r2SCAN meta-GGA predicts that Ir2Be2B (P4/nmm) has a theoretical density of 13.44 g cm⁻³, a cohesive energy (E$_{coh}$) of 6.02 eV atom⁻¹ and a density of states at the Fermi level of 0.383 per eV per atom.